Computed values

| Crystal | Space group | System | Method | Remark | Result |
|---|---|---|---|---|---|
| MoPt2-type Ni₂V | - | (001) surface, 11.4 Å film | DFT-LDA | - | surface energy 3.68 J/m2 |
| HgZnS2 | P3m1 | neutral Hg vacancy, 36-atom cell, from the pure elements | DFT-LDA | doubtful: it includes the strain energy of another functional's geometry | formation energy 2.38 eV |
| Mo₃TaN₄ | - | (101̄0) surface slab, about 7 Å thick, with P for the outermost N | DFT-LDA | - | D(E) averaged from about 0.2 eV below to about 0.2 eV above EF 0.666 states/eV per atom |
| anti-La2O3-type Mg₃Sb₂ | - | neutral missing Mg atom (6-fold site), 45-atom cell, Sb-rich | SCAN | doubtful: it includes the strain energy of another functional's geometry | formation energy 1.35 eV |
| boron nitride | P6̄m2 | atomically thin sheet, 1 layer | DFT-LDA | - | E_f -1.52 eV/atom |
| lithia | Fm3̄m | (110) surface, 4.9 Å film | GGA-PBE | - | average nearest-neighbor distance ⟨dNN⟩ 1.948 Å; vertical distance between the film's topmost and bottommost nuclei 3.209 Å; minimum atomic pair distance r_min 1.941 Å |
| NiCo₂Si₆ | Immm | neutral Si-on-Co antisite defect, 36-atom cell, from the pure elements | r²SCAN | - | formation energy 3.27 eV |
| Nb₃Zr₂SiCN₃ | Cm | neutral missing Nb atom (6-fold site), 30-atom cell, from the pure elements | PET-OMat-S (machine-learned potential) | - | formation energy 1.90 eV |